At the HSE06 hybrid DFT level, Li on Ga's site next to interstitial H in β-Ga2O3 (C2/m) (on the Ga site with 4 O neighbours at a mean 1.84 Å, net spin 1 μB at charge 0 and 0 μB at charge -1) shows a mass-weighted structural difference ΔQ = (Σ m$_i$ ΔR_i²)^½ between charge states 0 and -1 of 2.32 amu^½ Å and a ΔR$_{max}$ between charge states 0 and -1 of 0.23 angstrom. According to PBEsol ΔSCF on r2SCAN+rVV10 geometries, a C atom (in C4H10AlO4; bonded to H, O and 2 C) of the adsorbed product of the step O-AlMe(OiPr)* + O3 → O-Al(OiPr)(OOOMe)* (earlier: AlMe2(OiPr) monomer binds at O-H and loses Me as CH4) on hydroxylated α-Al2O3(0001), with 15.3 bridging OH per nm² (coverage 0.73 per nm²) (remark: not checked against measurements; the product may have lower forms) has a chemical shift of the C 1s binding energy against C with H, O and 2 C neighbours in a free dimethylaluminium isopropoxide (DMAI) molecule of -1.71 eV. According to optB88-vdW//rev-vdW-DF2, CoH(ad) + H(ad) → Co(ad) + H$_2$(ad) on Co/Si-terminated CoSi$_2$(110) (remark: the same calculation in rev-vdW-DF2 missed its lab check; only an estimate, as no saddle converged) has a transition-state energy relative to the separately adsorbed reactants of 0.38 eV. At the r2SCAN meta-GGA level, a Zn atom (bonded to 5 O; 2.79 Å from the defect) at an O vacancy holding one H (charge +1; as H on metal; the missing O was bonded to 2 Ga and 1 Zn; nearest metals Ga at 1.7 Å, Zn at 2.1 Å, Ga at 2.8 Å, Zn at 2.9 Å and In at 3.4 Å) in amorphous In-Ga-Zn oxide (In:Ga:Zn = 2:1:2) (remark: not checked against measurements; a learned potential made the glass; includes a lasting rearrangement of the glass; without the cell's charged background, about 0.2 eV higher per unit of positive charge; with the core hole its sign may differ) shows a Zn 1s binding energy shift without final-state effects, relative to the Zn average in the defect-free film of -0.34 eV and a ΔE$_B$(Zn 1s, initial state) with respect to the same site in the defect-free cell of 0.20 eV. According to ωB97X-D3(BJ), the product complex for the gas-phase ligand-exchange reaction AlH(CH$_3$)$_2$ + BBr$_3$ → AlH(CH$_3$)Br + BBr$_2$CH$_3$ (2S+1 = 1) has an entropy minus the summed entropies of the isolated reactants, all at 1 bar and 298 K of -170.3 J/(mol K), a length of the additional Al-B bond between the two reactants of 2.49 angstrom, an Al-B MBO (additional reactant–reactant bond) of 0.19, a length of the additional Al-Br bond between the two reactants of 2.35 angstrom, an Al-Br MBO (additional reactant–reactant bond) of 0.80 and a length of the additional H-B bond between the two reactants of 1.27 angstrom. According to HSE06 on r2SCAN geometries, an In atom (bonded to 6 O; 3.91 Å from the defect) at interstitial H (charge +1; as a hydroxyl; nearest metals Zn at 2.5 Å, In at 2.7 Å, In at 2.8 Å, In at 2.8 Å and In at 3.4 Å) in amorphous 10:1:1 indium-gallium-zinc oxide (remark: such values missed their lab check, which had only other elements; a learned potential made the glass) has a QCC C_Q for In-115 of -180 MHz. At the HISS level, W on Ga's site near the interface of amorphous Al2O3 on amorphous InGaZnO4 (0.6 Å into the amorphous InGaZnO4 from interface 2, at a site bonded to 5 O, Fermi level at the VBM of amorphous InGaZnO4, against bcc W and α-Ga) (remark: one site in one model; a hybrid's energy for a metal is a doubtful reference; not checked against measurements) shows a formation energy of the defect with charge q = +1 of -2.36 eV. At the HSE06 ΔSCF on r2SCAN geometries level, the ($\mathrm{Cl_{O}}$ + $\mathrm{La_{Zr}}$) complex in monoclinic ZrO$_2$ (P2$_1$/c) (charge 0, on the O site with 3 Zr at 2.05 to 2.16 Å, atom: O with 2 Zr at 1.98 to 2.14 Å and 1 La at 2.25 Å, 2.2 Å from the defect) (remark: such values missed their lab check) shows an O 1s binding energy shift with respect to the corresponding site in the pristine bulk of -0.29 eV and an O 1s binding energy minus its site-averaged value in the defect-free lattice of -0.54 eV. At the ωB97X-D3(BJ) level, the gas-phase reaction Si(OCH3)3(CH2CH2CH3) + cyclo[NHSiH2NHSiH2] → Si(OCH3)2(CH2CH2CH3)(NHSiH2NHSiH2OCH3) (second reactant: a molecular model of a silazane ring of two Si; surface modeled: silicon nitride) shows a distance in the product between the formerly bonded Si and O atoms of 5.81 angstrom, a residual Si···O Mayer bond order in the product after cleavage of that bond of 0.00, a Si-N distance in the product (new bond) of 1.71 angstrom, a Si–N Mayer bond order in the product (new bond) of 1.13, a Si-O distance in the product (new bond) of 1.65 angstrom and a Si–O Mayer bond order in the product (new bond) of 1.14. According to GGA-PBEsol, Ni substituting for Ru at the coincidence interface of RuAl(110) with Ta-terminated WC-type TaN(0001) (one solute atom per 1.51 nm², with TaN strained 1.6% and -0.5% to fit a 6:10 surface-cell match at 24.7° rotation) (remark: not checked against measurements; an idealized interface, with no sites tried inside the TaN) has an E$_{seg}$,min (from a substitutional site in bulk RuAl, negative if bound) of 0.00 eV. According to r2SCAN meta-GGA, an O atom (bonded to 3 In at 2.07 to 2.09 Å) in amorphous In-Ga-O with In:Ga = 1:5 (defect-free quenched configuration #3) (remark: such values missed their lab check; a learned potential made the glass) has a ¹⁷O quadrupole coupling constant (C_Q) of 4.34 MHz and an electric field gradient asymmetry parameter of 0.20. At the PBEsol ΔSCF on r2SCAN+rVV10 geometries level, a C atom (in CO2; bonded to 2 O, and to N of the surface) of reacted CO2 (turned into CHNO2 (with NH from the slab, on Ti)) on TiN(111), with a full layer of NH in the places of the next N (coverage 1.08 per nm²) (remark: its lab check passed, but had no case like this; an idealized termination; other products may be lower) shows an E$_B$(C 1s) (E$_F$ = 0, calibrated to one experimental line) of 287.84 eV. According to r2SCAN+rVV10//rev-vdW-DF2, CH$_3$CHNH* → CH$_3$CNH* + H* on Pt(111) (remark: not checked against measurements) has a surface reaction energy ΔE, each adsorbate in its own cell of -0.46 eV. At the r2SCAN+rVV10 with HSE06 band edges level, the $\mathrm{Co_{i}}$ defect in α-Bi$_2$Te$_3$ (remark: a lower state may be missing; spin-orbit coupling matters here, and is left out; less sure for a partly filled d or f shell; a charge may not be stable; this method missed its lab check) shows an ε(2+/1+) − E$_v$ of 0.30 eV and an E$_c$ − ε(2+/1+) of 0.55 eV. At the HSE06 on r2SCAN geometries level, an O atom (bonded to 3 In and 1 Zn at 1.99 to 2.17 Å) in amorphous 4:1:1 indium-gallium-zinc oxide (defect-free quenched configuration #5) (remark: such values missed their lab check; a learned potential made the glass) shows a ¹⁷O quadrupole coupling constant (C_Q) of -1.44 MHz. According to r2SCAN+rVV10, the band of the bend of OH bonded to Al (mixed with the Al-O stretch of OH bonded to Al; 3 modes per cell) at the reacting site before the step O-H* + Hf(NMe2)4 → O-Hf(NMe2)3* + HNMe2 on (10$\bar{1}$0) surface of AlN with one OH group bonded to each outermost aluminum and one hydrogen atom to each outermost nitrogen (0.9 nm² supercell) (remark: not checked against measurements) has an infrared intensity I$_⊥$ (per cell, field perpendicular to the surface plane) of 23 km/mol. At the HSE06 hybrid DFT level, the ($\mathrm{Ti_{Mg}}$ + $\mathrm{Vac_{Mg}}$) complex in periclase (MgO) (charge +1, spin 1/2, about Cs symmetry, nucleus: Mg with 6 O at 2.01 to 2.23 Å, 2.23 Å from the atom with the most spin) (remark: HSE06, which gave the structure, may spread the hole too far; the isotropic part lacks core polarization) shows an isotropic part of the ²⁵Mg hyperfine tensor of 5.60 MHz and an axial component b of the ²⁵Mg hyperfine tensor (A$_∥$ = A$_{iso}$ + 2b) of -0.79 MHz. According to r2SCAN with HSE06 band edges, the $\mathrm{Bi_{Se}}$ defect in cubic Zn$_7$MgSe$_8$ (F$\bar{4}$3m) (site 16e of an ordered alloy, 4 Zn neighbours, ⟨d⟩ = 2.47 Å) (remark: this method missed its lab check) has a minimum stable charge q$_{min}$ of -1 e. At the RPBE//rev-vdW-DF2 level, SiH$_2$Cl$_2$* scission to SiHCl$_2$* + H* on Si-terminated IrSi (011) (axis convention b < a < c) precovered by 7.6 Si nm⁻² (1.57 nm² surface supercell) (remark: a pose with a barely broken bond is lower; an adsorbed state may be short-lived) shows an E$_a$,rev (from separately adsorbed products) of 1.20 eV. At the collision-limit rate theory on r2SCAN-D4//ωB97X-D3(BJ) level, the gas-phase protolysis ScCp2Cl + HI → ScCp2I + HCl (remark: the same calculation in ωB97M-V missed its lab check on rates; no saddle was found, and the real rate may be far lower) shows a log10 of the upper-bound bimolecular rate constant in cm³/(molecule·s) at 100 °C (high-pressure limit) of -10.5, a log10 of the upper-bound bimolecular rate constant in cm³/(molecule·s) at 200 °C (high-pressure limit) of -10.4, a log10 of the upper-bound bimolecular rate constant in cm³/(molecule·s) at 300 °C (high-pressure limit) of -10.3 and a log10 of the upper-bound bimolecular rate constant in cm³/(molecule·s) at 400 °C (high-pressure limit) of -10.2. According to r2SCAN meta-GGA, R3m InGaZnO$_4$ with 11.1% of the Zn atoms replaced by Sr (1.4×10²¹ cm⁻³) (crystalline, Ga and Zn in distinct layers, ordered neutral dopants, lattice constants fixed at pristine r2SCAN values, SOC neglected) (remark: the same calculation in HSE06 missed its lab check) has a computed Δ(E$_C$ − E$_V$) on doping for the host-like band edges of 0.154 eV. According to HISS, O vacancy with added N near the amorphous HfO$_2$/amorphous In$_2$O$_3$ interface (0.0 Å into the a-HfO$_2$ from interface 1) (remark: one site in one model; the defect moves or rebonds away from this site; includes a wider rearrangement of the stack; its depth differs with its charge; the same calculation in HSE06 missed its lab check) has an E(+5/+4) − E$_V$, with E$_V$ of amorphous In$_2$O$_3$ of 1.61 eV. At the GGA-PBEsol level, the layered Ruddlesden-Popper perovskite Ca$_5$Ti$_4$O$_{13}$ (fully relaxed, space group Cmc2_1, axes of the ideal Ruddlesden-Popper cell with a ≤ b) (remark: not checked against measurements) shows a mean polar off-centring of titanium along the a axis of 0.022 angstrom, an avg. Ti polar shift ∥ b of 0.022 angstrom and an average Ti polar off-centering along c of 0.000 angstrom. At the HSE06 hybrid DFT level, the $\mathrm{Cu_{i}}$ defect in stibnite Sb$_2$S$_3$ (remark: a lower state may be missing; less sure for a partly filled d or f shell; a charge may not be stable; this method missed its lab check) shows an ε(3+/1+) − E$_v$ of 0.04 eV, an E$_c$ − ε(3+/1+) of 1.80 eV, an ε(1−/3−) − E$_v$ of 1.61 eV and an E$_c$ − ε(1−/3−) of 0.23 eV.